Computed values

Within PBE, NiAs-type MoN (P63/mmc, no. 194) is found to have an electronic density of states near the Fermi level (within about 0.2 eV) of 0.463 states/eV per atom and a mean Fermi velocity ⟨v_F⟩ of 6.995 10⁵ m/s. rhombohedral ScNbPS2 (R3m, no. 160) (-1% biaxial strain in the (0001) plane) was studied in optB88-vdW, where its electronic density of states near the Fermi level (within about 0.2 eV) equals 0.462 states/eV per atom, its E_strain equals 2.031 meV per atom and its mean in-plane stress (negative in compression) equals -1.781 GPa. tetragonal WReO6 (P4/mmm, no. 123) (at 4 GPa) was studied in r2SCAN, where its electronic density of states near the Fermi level (within about 0.2 eV) equals 0.159 states/eV per atom. rhombohedral PbSiCSn (R3m, no. 160) was studied in rev-vdW-DF2, where its electronic density of states near the Fermi level (within about 0.2 eV) equals 0.299 states/eV per atom.